First-principles data

r²SCAN predicts that an In atom (bonded to 5 O; to 6 O without the defect; 3.03 Å from the defect) at an O vacancy holding one H (charge +1; as H on metal; the missing O was bonded to 2 In and 2 Zn; nearest metals Zn at 1.7 Å, Zn at 2.0 Å, In at 2.1 Å, In at 3.0 Å and In at 3.5 Å) in melt-quenched amorphous InGaZnO4 (quench rate 270 K/ps) (remark: such values missed their lab check, which had only other elements; a learned potential made the glass; the sign means little, as η is near 1) has a ¹¹⁵In quadrupolar coupling constant C_Q of 297 MHz and an asymmetry parameter of the nuclear quadrupole interaction of 0.93.